HSE06 on r2SCAN geometries gives an H atom (neighbours Zn at 1.54 Å (which has 3 O); nearest O at 2.44 and 2.61 Å) at an O vacancy with one H 2.5 Å away (charge -1; as H on metal; the missing O was bonded to 2 In and 2 Zn; the metals nearest to the vacant site are In at 1.7 Å, Zn at 1.8 Å, In at 2.1 Å, Zn at 2.3 Å and Ga at 3.4 Å) in underdense amorphous InGaZnO<sub>4</sub> of density 5.24 g/cm³ (remark: such values missed their lab check, which had only other elements; a learned potential made the glass; it may ionize in a larger cell; metals trap two of the electrons, and in HSE06 such forms are almost never as stable as charge +1) an electric quadrupole coupling constant C_Q of the ²H nucleus of 0.073 MHz and a η<sub>Q</sub> of 0.04.

r²SCAN gives an H atom (of a hydroxyl; nearest O at 0.975 and 2.38 Å; its O has Zn at 2.00 Å (which has 4 O), Zn at 2.01 Å (4 O), Zn at 2.04 Å (4 O)) at interstitial H (charge -1; as a hydroxyl; nearest metals Zn at 2.2 Å, Zn at 2.4 Å, Zn at 2.4 Å, Zn at 2.4 Å and Zn at 2.8 Å) in amorphous Ga-Zn oxide (Ga:Zn = 1:5) (remark: such values missed their lab check, which had only other elements; a learned potential made the glass; it may ionize in a larger cell; metals trap two of the electrons, and in HSE06 such forms are almost never as stable as charge +1; includes a lasting rearrangement of the glass) an electric quadrupole coupling constant C_Q of the ²H nucleus of 0.272 MHz and a η<sub>Q</sub> of 0.04.

r²SCAN predicts that an H atom (neighbours In at 1.79 Å (which has 4 O), In at 2.06 Å (5 O); nearest O at 2.47 and 2.64 Å) at interstitial H (charge -1; as H on metal; nearest metals In at 1.8 Å, In at 2.1 Å, Ga at 2.7 Å, Ga at 2.8 Å and In at 3.2 Å) in amorphous mixed oxide of indium, gallium and zinc in the atomic proportions 2:3:1 (remark: such values missed their lab check, which had only other elements; a learned potential made the glass; the structure isn't a minimum in HSE06; usually not the lowest form at this charge; includes a lasting rearrangement of the glass) has an electric quadrupole coupling constant C_Q of the ²H nucleus of 0.056 MHz and a η<sub>Q</sub> of 0.32.

HSE06 on r2SCAN geometries gives an H atom (of a hydroxyl; nearest O at 0.979 and 2.02 Å; its O has Ga at 2.21 Å (which has 5 O), In at 2.22 Å (5 O), In at 2.32 Å (5 O)) at an O vacancy holding two H (charge +2; as one H on metal and a hydroxyl; the missing O was bonded to 3 In; nearest metals In at 2.1 Å, In at 2.1 Å, In at 2.2 Å, In at 3.0 Å and In at 3.5 Å) in amorphous mixed oxide of indium, gallium and zinc in the atomic proportions 4:1:1 (remark: such values missed their lab check, which had only other elements; a learned potential made the glass; the structure isn't a minimum in HSE06) an electric quadrupole coupling constant C_Q of the ²H nucleus of 0.259 MHz and a η<sub>Q</sub> of 0.06.

LAK on r2SCAN geometries predicts that an H atom (neighbours In at 1.79 Å (which has 5 O), Ga at 1.91 Å (4 O); nearest O at 2.29 and 2.39 Å) at interstitial H (charge -1; as H on metal; nearest metals In at 1.8 Å, Ga at 1.9 Å, Ga at 2.3 Å, In at 2.6 Å and Ga at 3.7 Å) in amorphous mixed oxide of indium, gallium and zinc in the atomic proportions 3:2:1 (remark: such values missed their lab check, which had only other elements; a learned potential made the glass; usually not the lowest form at this charge; includes a lasting rearrangement of the glass) has an electric quadrupole coupling constant C_Q of the ²H nucleus of 0.046 MHz and a η<sub>Q</sub> of 0.48.

r²SCAN gives an H atom (neighbours Ga at 1.62 Å (which has 3 O), In at 2.11 Å (5 O), In at 2.44 Å (5 O); nearest O at 2.58 and 2.73 Å) at an O vacancy holding one H (charge +1; as H on metal; the missing O was bonded to 2 In and 1 Ga; nearest metals Ga at 1.7 Å, In at 2.1 Å, In at 2.3 Å, Ga at 3.4 Å and Ga at 3.5 Å) in amorphous In-Ga-O with In:Ga = 1:2 (remark: such values missed their lab check, which had only other elements; a learned potential made the glass) an electric quadrupole coupling constant C_Q of the ²H nucleus of 0.076 MHz and a η<sub>Q</sub> of 0.30.

r²SCAN predicts that an H atom (neighbours In at 1.94 Å (which has 5 O), In at 1.99 Å (5 O); nearest O at 2.60 and 2.74 Å) at interstitial H (charge -1; as H on metal; nearest metals In at 1.9 Å, In at 2.0 Å, In at 2.9 Å, In at 3.1 Å and In at 3.3 Å) in amorphous In-Zn-O with In:Zn = 5:1 (remark: such values missed their lab check, which had only other elements; a learned potential made the glass; usually not the lowest form at this charge; includes a lasting rearrangement of the glass) has an electric quadrupole coupling constant C_Q of the ²H nucleus of 0.044 MHz and a η<sub>Q</sub> of 0.31.

LAK on r2SCAN geometries predicts that an H atom (of a hydroxyl; nearest O at 0.995 and 1.54 Å; its O has Ga at 1.91 Å (which has 4 O), In at 2.23 Å (6 O)) at interstitial H (charge -1; as a hydroxyl; nearest metals Ga at 2.3 Å, In at 2.7 Å, In at 2.8 Å, In at 2.9 Å and In at 3.1 Å) in amorphous In-Ga-O with In:Ga = 3:1 (remark: such values missed their lab check, which had only other elements; a learned potential made the glass; metals trap two of the electrons, and in HSE06 such forms are almost never as stable as charge +1; includes a lasting rearrangement of the glass) has an electric quadrupole coupling constant C_Q of the ²H nucleus of 0.196 MHz and a η<sub>Q</sub> of 0.03.